{"formula": "BaPt4Si4", "sg": "I4/m, tetragonal", "case": "(001) slab, 6.9 Å film", "xc": "PBEsol", "mean density of states in a window of roughly ±0.2 eV centred on EF [states/eV per atom]": 0.427}
{"formula": "Pt5Sn", "sg": "Cmmm", "case": "neutral Pt vacancy (site 1 of 3), 36-atom cell", "xc": "PBEsol", "mean density of states in a window of roughly ±0.4 eV centred on EF [states/eV per atom]": 0.747}
{"formula": "Rb6HgS4", "sg": "P63mc, hexagonal", "xc": "HSE06", "calculated widest gap in the density of states around EF [eV]": 2.509, "calculated energy of the lowest unoccupied state relative to the highest occupied state [eV]": 2.509}
{"formula": "purple plague (AuAl2)", "case": "Ge-for-Au substitution, 1 in 8", "xc": "SCAN", "mean density of states in a window of roughly ±0.4 eV centred on EF [states/eV per atom]": 0.240}
{"formula": "Y6CoCu5", "sg": "Immm, orthorhombic", "case": "(001) slab, 7.2 Å film", "xc": "r2SCAN+rVV10", "remark": "doubtful: it includes the strain energy of another functional's geometry", "surface energy per unit area [J/m²]": 1.33}
{"formula": "CaRhN", "sg": "P4/mmm, tetragonal", "case": "Cl-for-N substitution, 1 in 8", "xc": "r2SCAN+rVV10", "ΔE_sub [eV]": 0.81}
{"formula": "Sc3ZrGe2C2", "sg": "P3m1, trigonal", "case": "Hf-for-Zr substitution, 1 in 4", "xc": "r2SCAN+SOC", "remark": "doubtful: it includes the strain energy of another functional's geometry", "ΔE_sub [eV]": -0.05}
{"formula": "Ca2Cu4GeAs3", "sg": "P-4m2, tetragonal", "case": "neutral As-on-Cu antisite (site 1 of 3), 30-atom cell, from the pure elements", "xc": "HSE06", "remark": "doubtful: it includes the strain energy of another functional's geometry", "defect formation energy [eV]": 2.14}
{"formula": "Fe3Ge", "sg": "Pm-3m, cubic", "case": "Zr-for-Fe substitution, 16.7% Zr", "xc": "PBEsol+DMFT", "largest persistent d-electron local moment in the paramagnet [μB]": 2.339, "maximum short-time (τ = 0) d-shell moment [μB]": 2.611}
{"formula": "Pd2Ni6N", "sg": "Fm-3m, cubic", "xc": "PBEsol+DMFT", "largest persistent d-electron local moment in the paramagnet [μB]": 0.291, "maximum short-time (τ = 0) d-shell moment [μB]": 1.072, "quasiparticle mass renormalization": 1.917}
{"formula": "KCl3", "sg": "P-1", "case": "(001) surface, 15.2 Å film", "xc": "HSEsol", "conduction band minimum below the vacuum level [eV]": 4.17}
{"formula": "ZrTi3Pd12", "sg": "P4/mmm", "xc": "r2SCAN", "lattice parameter a [Å]": 3.923, "c-axis length [Å]": 15.66}